Calculations on tetragonal BaWO4 (001) with a cubic InP (100) overlayer with r2SCAN+rVV10 yield a W_sep of 0.797 J m-2, a shortest nearest-neighbor distance across the interface of 2.37 Å and an interface dipole Δ of 0.992 eV. Calculations on cubic ScF3 (100) with a tetragonal FePt (001) overlayer with r2SCAN+rVV10 yield a shortest nearest-neighbor distance across the interface of 1.98 Å and an interface dipole Δ of -0.940 eV. Calculations on a monoclinic MoO2 (10-1) contact on orthorhombic Li2PdO2 (001), fit 2 with r2SCAN+rVV10 with HSE06 band edges (remark: this method failed a lab check: a barrier's change between two metals on one substrate) yield a Schottky barrier Φn of 2.18 eV and a Schottky barrier Φp of 1.07 eV. Calculations on cubic InAs (100) with a fcc Rh (100) overlayer with r2SCAN+rVV10 (remark: this method failed a lab check: work of separation) yield a W_sep of 3.65 J m-2.